DFT results

[r2SCANh] 3R-AgInO2: high-frequency dielectric constant = 4.74, frequency of the lowest-lying optic mode at the zone centre = 81 cm^-1, maximum zone-center phonon frequency with LO-TO splitting = 654 cm^-1
[r2SCAN with independent particles and HSE06's gap] chalcopyrite CuAlTe2, gap: HSE06, wavelength: 1550, thickness: 500: variation of the optical absorption onset with polarisation = 0.08 eV, abs. coeff. (1550 nm) = 0.00 per μm, photovoltaic efficiency limit for an absorber thickness of 500 nm = 12.4 %, independent-particle electronic dielectric constant = 7.91
[HSE06, on the structure from r2SCANh] Bi2TeO6 (space group Cmce, orthorhombic): HSE06 electronic dielectric constant = 5.06
[DFT (r2SCAN)] SrLaMnSbO6 (space group Pc): volumetric mass density = 6.28 g/cm³, formation energy ΔE_cp relative to the most competing phases = 32 meV per atom, cohesive energy (E_coh) = 5.50 eV per atom
[AMSET without the carriers' screening of phonons (r2SCAN's bands fitted to HSE06's, with spin-orbit coupling)] AgCuCdSiTe4 (space group I-4, tetragonal): AMSET-predicted Seebeck coefficient α at 600 K for 10¹⁹ cm⁻³ electron doping = -200 uV/K, 1/τ_POP (electrons, pure crystal, 600 K) = 32.3 per ps
[an independent-particle absorption spectrum (r2SCAN, shifted to HSE06's gap)] Ca2Ti3O8 (space group C2/m, monoclinic), gap: HSE06, wavelength: 589, thickness: 500: calculated absorption onset relative to the band gap = 0.24 eV, n at 589 nm = 2.12, Δn at 589 nm = 0.139
[strained cells' levels (r2SCAN, without spin-orbit coupling)] La3InO6 (space group Cmc21, orthorhombic): electron deformation potential = 0.8 eV
[DFT (r2SCAN)] Sc4Ni2C5 (space group Pmm2, orthorhombic): volume per atom = 12 Å^3/atom
[DFT (r2SCAN)] Mg3Fe3(PO4)4 (space group P1): bulk modulus K = 80 GPa
[linear response in PBEsol] Ba2AuIn5 (space group Amm2, orthorhombic): electron-phonon mass enhancement parameter λ = 0.48
[HSE06+D3] SiTeS (space group P21/c, monoclinic): calculated direct band gap = 2.60 eV, volumetric mass density = 3.84 g/cm³, formation energy ΔE_cp relative to the most competing phases = 36 meV per atom
[ensemble Monte Carlo (on r2SCAN's valleys corrected by HSE06)] Cu2MgSiSeS3 (space group Cm): (v_peak − v_d(2E_peak))/v_peak for electrons = 27 %, peak electron drift velocity = 1.46 10⁷ cm/s, applied field needed to bring electrons to 90% of their highest drift velocity = 40 kV/cm, electron mobility parallel to the electric field (Monte Carlo) = 570 cm²/(V s), threshold field E_th for peak electron velocity = 59 kV/cm, average energy per electron in an electric field of 100 kV/cm = 0.305 eV
[DFT (r2SCAN)] ScZnIn (space group P63mc, hexagonal): electrical resistivity due to phonon scattering at room temperature in the direction of highest conductivity (r²SCAN plus any spin-orbit coupling correction) = 13.44 μΩ·cm
[r2SCAN, of the electrons alone, at long wavelengths] Ba6ThO8 (space group Fm-3m, cubic): real part of the refractive index = 1.890, birefringence δ = 0.000
[a fit to the RPA's screening (on r2SCAN's bands)] Cs2AgBiCl6 double perovskite (space group Fm-3m): screening parameter μ = 1.19 Å⁻¹
[Boltzmann equation in the hybrid HSE06] NiV2Te2O10 (space group P-1, triclinic) (remark: without scattering by spins): lattice thermal conductivity anisotropy ratio κ_max/κ_min at room temperature (BTE, HSE06) = 1.71, lattice thermal conductivity along the least conductive direction at room temperature (BTE, HSE06) = 1.86 W/(m·K), average κ_L at room temperature (HSE06, BTE) = 2.70 W/(m·K)
[r2SCAN, with independent particles] B2 FeCo (space group Pm-3m, cubic): thin-film extinction coefficient (k) at λ = 365 nm = 3.60, Re(ñ) of the film at 365 nm = 3.09
[r2SCAN, for the best-conducting or the mean polarisation] Nd6Zn5 (space group Immm, orthorhombic) (remark: above a zero of ε1 at 1.44 eV that is too damped to count): lowest plasmon energy for the most conductive or the average polarisation = 12.11 eV
[r2SCAN+rVV10] Sc3Sb2Se (space group P-3m1, trigonal): heat of formation = -1.4 eV per atom
[Boltzmann equation in r2SCAN] Y4InN3 (space group P63/mmc, hexagonal): off-diagonal fraction κ_OD/κ_L at room temperature (BTE, r2SCAN) = 2.75 %, average frequency-normalised phonon broadening at room temperature at the r2SCAN level = 1.5 %
[DFT (r2SCAN)] Mn3Pd7 (space group C2/m, monoclinic): volumetric mass density = 10.15 g/cm³, formation energy ΔE_cp relative to the most competing phases = 8 meV per atom, cohesive energy (E_coh) = 4.25 eV per atom, total DOS at the Fermi energy = 0.52 per eV per atom
[DFT (r2SCAN)] Tl6Si2O7 (space group P-3): 1/α at 30.4 nm (TDDFT) = 14.1 nm, 1/α at 58.4 nm (TDDFT) = 17.1 nm, TDDFT reflectance at 30.4 nm = 0.84 %, TDDFT reflectance at 58.4 nm = 2.27 %
[DFT (r2SCAN)] Sr2Ni5Zn5 (space group Cmmm, orthorhombic): net magnetic moment μ = 0.0 μB per atom
[DFT (r2SCAN)] ScIn3S6 (space group R3): r2SCAN phonon thermal conductivity in the a direction at room temperature from Boltzmann transport theory = 2.60 W/(m·K), κ_ph(300 K) parallel to b from the Peierls–Boltzmann equation at the r²SCAN level = 2.60 W/(m·K), c-axis phonon thermal conductivity κ_ph at room temperature (Boltzmann transport equation, r²SCAN meta-GGA) = 3.10 W/(m·K), phonon mean free path at which the normalized cumulative κ_L reaches 0.5 (BTE with r2SCAN, T = 300 K) = 55.6 nm, average lattice thermal conductivity κ_L at room temperature without isotope scattering (Boltzmann transport equation, r2SCAN) = 2.77 W/(m·K), r2SCAN four-phonon scattering fraction for heat-carrying modes at room temperature = 6.94 %